Compound	Case	Theory	Remark	Defect-induced initial-state Pt 4f binding-energy shift for one atom 2.0 Å from the defect center (lower-valued of 2 site types at that distance) [eV]	Defect-induced initial-state Pt 4f binding-energy shift for one atom 2.0 Å from the defect center (higher-valued of 2 site types at that distance) [eV]	Initial-state shift in the 4f binding energy of one platinum atom caused by the defect centered 2.1 Å away [eV]	Initial-state shift in the 4f binding energy of one hafnium atom caused by the defect centered 2.4 Å away [eV]	Initial-state shift in the 4f binding energy of one hafnium atom caused by the defect centered 2.7 Å away [eV]	Initial-state shift in the 1s binding energy of one oxygen atom caused by the defect centered 2.8 Å away [eV]
m-HfO₂(010) between Pt(111) electrodes	C on O's site (1.3 Å outside the electrode's outer plane; nearest its centre are C at 0.0 Å, Pt at 2.0 Å and Pt at 2.0 Å) in a stack	PBEsol on r2SCAN geometries	atoms' shifts narrowly missed their lab check; one small model of the interface; atoms move off their sites	0.01	0.67	0.56	-0.14	0.08	-0.06